Calculated properties

| Formula | Space group | System | Method | Remark | Result |
|---|---|---|---|---|---|
| In-substituted wurtzite AlN (33.3% cation-site substitution) | - | (0001) film, εxx = εyy = -2%, single SQS cell (Al32In16N48) | DFT-LDA | not checked against measurements | static k value perpendicular to the c-axis at fixed strain 9.07; clamped static relative permittivity along the c axis 10.36 |
| (111)-oriented rock-salt MgO/BeO superlattice | - | (m, n) = (3, 1) cation planes, relaxed to stress σ = 0, SG C2/m, pc axes a ≤ b ≤ c, single domain, T = 0 K, const. strain | r²SCAN+rVV10 with PBEsol's Born charges and ε∞ | not checked against measurements; the rock-salt cell is probably only metastable; r2SCAN+rVV10 misses the rise in permittivity seen in real (Be,Mg)O films | effective dielectric permittivity across the layers for a field swing of ±1 MV/cm 10.9; out-of-plane ΔP at E = 1 MV/cm 0.87 μC/cm²; dielectric energy density under a field of 1 MV/cm applied normal to the layers 0.44 J/cm³ |
| gaseous Te(OMe)2⁺ | - | doublet, cation of: dimethoxotellurium | ωB97X-D3(BJ) | - | shortest Te–O bond length (central atom to ligand) 1.860 angstrom; longest center-to-ligand Te–O distance 1.877 angstrom; ∠O–Te–O 96 ° |
| the gas-phase dissociative electron attachment e⁻ + HfH(NMe2)3 → HfH(NMe2)2 + NMe2⁻ | - | - | PBE0-D3(BJ)//ωB97X-D3(BJ) | not checked against measurements | 0 K thermochemical limit for the reaction 3.72 eV |
| Fd-3m diamond containing 2.8×10²¹ cm⁻³ of substitutional B (1.56% of all C sites) | - | periodic arrangement of neutral dopant atoms, cell size and shape as in the undoped r2SCAN bulk | r²SCAN | not checked against measurements | theoretical strain-only band gap change ΔEg on doping -0.011 eV |
| a-InGaZnO (In:Ga:Zn = 5:1:3) | - | Ga atom (bonded to 4 O; 2.45 Å from the defect) at interstitial H (charge -1; as a hydroxyl; nearest metals Ga at 2.4 Å, Ga at 2.5 Å, In at 2.6 Å, Zn at 3.0 Å and In at 3.1 Å) | LAK on r²SCAN geometries | such values missed their lab check; a learned potential made the glass; it may ionize in a larger cell; metals trap two of the electrons, and in HSE06 such forms are almost never as stable as charge +1; includes a lasting rearrangement of the glass; the sign means little, as η is near 1 | ⁷¹Ga NMR quadrupolar coupling parameter C_Q -16.3 MHz |
| bare C54-TiSi2(001) versus amorphous SiO2 with 4.1 OH per nm² | - | initial uptake of MoCl5 after the inhibitor bis(dimethylamino)dimethylsilane (100 Pa; a layer with a one-molecule gap in each cell wherever it stays), precursor at 10 Pa | transition-state theory on r²SCAN+rVV10 (no better than guessing on published processes) | this method missed its lab check on sticking probabilities; first steps on ideal surfaces, not a film's selectivity; one patch of a glass that a learned potential made; the slab has a lower form; this approach missed its lab check on selectivity | log₁₀ of the uptake selectivity ratio, TiSi2(001) over SiO2, at 250 °C 4.9 |
| one Fe atom on free-standing pristine monolayer 1T-PtS2 | - | - | HSE06+rVV10 on r²SCAN+rVV10 geometries | not checked against measurements; assumes that the spin changes freely | through-sheet diffusion barrier from the deepest site 1.96 eV |
| NF3 on Si(100)-(2×1) bearing a NH2–H pair on every dimer in the same-side (non-alternating) arrangement along the row | - | adsorbed as the whole molecule, 0.85 per square nanometre | rev-vdW-DF2//r²SCAN+rVV10 | not checked against measurements; at best metastable, as a reacted form is lower in r2SCAN+rVV10 | adsorbate binding energy Eb (more negative = stronger binding) -0.15 eV |
| 3C-SiC | - | vacancy on the Si sublattice paired with an interstitial H atom (V_Si–H_i), 3C polytype, charge -1, spin 1, about C3v symmetry, nucleus: H with 1 C at 1.10 Å, part of the defect, 2.5 Å from the atom with the most spin | PBEsol on HSE06 geometries | - | ¹H isotropic hyperfine coupling constant -0.44 MHz; ¹H anisotropic hyperfine constant b (A∥ = a + 2b) 0.66 MHz; atomic spin population (Voronoi partitioning) 0.040 electrons |
| amorphous-phase In2O3 | - | In atom (bonded to 4 O; 3.03 Å from the defect) at interstitial H (charge -1; as H on metal; nearest metals In at 1.7 Å, In at 2.0 Å, In at 3.0 Å, In at 3.1 Å and In at 3.1 Å) | HSE06 on r²SCAN geometries | such values missed their lab check, which had only other elements; a learned potential made the glass; usually not the lowest form at this charge; includes a lasting rearrangement of the glass | ¹¹⁵In C_Q -168 MHz |
| an isolated pair of neutral Cr and Ni atoms | - | lowest electronic state found, relative to the separate atoms | scalar-relativistic LDA | not checked against measurements | E_int at R = 0.25 Å 7329.0 eV; E_int at R = 0.3 Å 4711.5 eV; E_int at R = 0.35 Å 3198.7 eV; E_int at R = 0.4 Å 2271.1 eV; E_int at R = 0.45 Å 1597.0 eV; E_int at R = 0.5 Å 1112.3 eV |
| baddeleyite (ZrO2) | - | N replacing O paired with an interstitial H atom (N_O–H_i), charge 0, at a 3-fold site of O, C1 symmetry, atom: the defect's N, with 1 H, 3 Zr and 2 O as neighbours | r²SCAN | - | ωE (stiffest axis, all other atoms clamped) 899 cm⁻¹; middle principal Einstein frequency of the atom with the rest of the lattice held fixed 695 cm⁻¹; lowest principal Einstein frequency of the atom with the rest of the lattice held fixed 513 cm⁻¹ |
| bilayer of α-In2Se3 (fourfold side down) on α-In2Se3 (fourfold side up) in AcBbA AbBcA stacking | - | biaxial strain of -4%, stacking sequence read from the bottom up, capital letters denote anions | rev-vdW-DF2 | not checked against measurements; a layer's own planes slip at some shifts, so it may keep its form only by symmetry; sensitive to the choice of valence shells | total energy with respect to the AcBbA BcCaB configuration 77.16 meV per unit cell; vertical distance between the nearest atomic planes of adjacent layers 3.778 angstrom |
| surface reaction CH3CHC(O)CHCHCHCH* + O* ⟶ CH3CHC(O)CHCHCHC* + OH* on the Ir(111) slab | - | - | RPBE//rev-vdW-DF2 | not checked against measurements | energy of reaction with all species adsorbed separately 0.21 eV |
| polar orthorhombic Hf0.5Zr0.5O2 (space group Pca2_1) with 6.25% of the cations replaced by Ga and 3.12% of the anions replaced by F | - | unstressed, one Hf15Zr15Ga2O62F2 SQS, uniform polarization inversion, SA-type oxygen displacement across the cation planes, Pbcm structure on the path | r²SCAN+rVV10 | not checked against measurements | switching barrier Eb 133.8 meV per formula unit; energy difference between the reversed and initial states at fixed dopant positions -0.5 meV per formula unit; ½ΔP on switching, c-axis component 70.7 μC/cm² |
| SiO2(101) (α-cristobalite, single SiOH: 4.9 nm⁻²) | - | surface Si atom (bonded to 3 O, and to O of the adsorbate; 1.4 Å below the adsorbate-free surface's top heavy atom) beside reacted atomic O (turned into HO2 (with OH from the slab, on Si)), surface coverage 0.61 nm⁻² | r²SCAN+rVV10 | other products may be lower | smallest bonded Si–O distance 1.61 angstrom; distance from Si to its farthest bonded O neighbor 1.62 angstrom; Si–O(ads) bond length 1.66 angstrom |
| Cp-covered N/Ti-terminated TiN(100) | - | slab area 1.34 × 10⁻¹⁴ cm² per cell | rev-vdW-DF2 | not checked against measurements | average formation energy per adsorbed species at 0.7 per square nanometre, relative to CH4 and H2 in the gas phase 4.78 eV; average formation energy per adsorbed species at 1.5 per square nanometre, relative to CH4 and H2 in the gas phase 4.76 eV; average formation energy per adsorbed species at 2.2 per square nanometre, relative to CH4 and H2 in the gas phase 4.74 eV; average formation energy per adsorbed species at 3.0 per square nanometre, relative to CH4 and H2 in the gas phase 4.84 eV; average formation energy per adsorbed species at 3.7 per square nanometre, relative to CH4 and H2 in the gas phase 5.30 eV; average formation energy per adsorbed species at 4.5 per square nanometre, relative to CH4 and H2 in the gas phase 5.70 eV |
| GaN | - | Sc replacing Ga paired with a vacancy on the Ga sublattice (Sc_Ga–V_Ga), spin state with total moment 2 μB for defect charge -1 and 1 μB for defect charge -2 | HISS | such values missed their lab check | Franck–Condon relaxation energy in charge state -1 after a vertical transition from charge state -2 0.71 eV; mean number of phonons emitted (Huang–Rhys factor) on relaxing in charge state -1 from the charge -2 geometry 16; energy of the effective phonon mode at charge -1, 1D configuration coordinate for the -1/-2 transition 38 meV; Franck–Condon relaxation energy in charge state -2 after a vertical transition from charge state -1 0.74 eV; mean number of phonons emitted (Huang–Rhys factor) on relaxing in charge state -2 from the charge -1 geometry 16; energy of the effective phonon mode at charge -2, 1D configuration coordinate for the -1/-2 transition 41 meV |
| hcp Cd | P63/mmc | r2SCAN structure | HSE | - | ballistic-limit conductance per cross-sectional area, current crossing the (0001) plane 0.587 ×10¹⁵ S/m²; ballistic-limit conductance per cross-sectional area, current crossing the (10-10) plane 0.573 ×10¹⁵ S/m²; ballistic-limit conductance per cross-sectional area, current crossing the (11-20) plane 0.617 ×10¹⁵ S/m²; ballistic-limit conductance per cross-sectional area, current crossing the (10-11) plane 0.603 ×10¹⁵ S/m² |
| gaseous AsCl2Br | - | name: bromodichloroarsine | r²SCAN-D4//ωB97X-D3(BJ) | not checked against measurements | adiabatic ionization energy 9.97 eV; EA (vertical) 0.45 eV; EA_ad 1.97 eV; anion VDE 3.68 eV |
| GaSb | #216 | 1/2[1-10](111) slip, on the shuffle plane | r²SCAN | not checked against measurements | unstable stacking energy, atoms relaxed only perpendicular to the fault plane 1058 mJ/m²; normalized displacement at the GSFE curve maximum, with atoms relaxed only normal to the fault plane 0.5; maximum restoring stress, relaxation along the plane normal only 8.41 GPa |
| elementary step SiF* → F* + Si* on the Si-terminated NbSi2(10-12) slab | - | - | optB88-vdW//rev-vdW-DF2 | the same calculation in rev-vdW-DF2 missed its lab check; the surface itself rearranges | forward barrier Ea,fwd, referenced to the adsorbed reactant 1.23 eV |
| reaction Mo(cyclo[CCHCHCHCHCH])* → Mo* + cyclo[CCHCHCHCHCH]* on Si-terminated hexagonal MoSi2(10-11) | - | - | harmonic transition-state theory on rev-vdW-DF2 | this method missed its lab check on barriers; the saddle has no imaginary mode on a rigid slab | log₁₀ of the forward rate constant kf (s⁻¹) at 200 °C -5.7; log₁₀ of the forward rate constant kf (s⁻¹) at 300 °C -2.2; log₁₀ of the forward rate constant kf (s⁻¹) at 400 °C 0.2; base-10 logarithm of the per-site reverse rate constant in s⁻¹ at 300 °C and unit coverages 8.2 |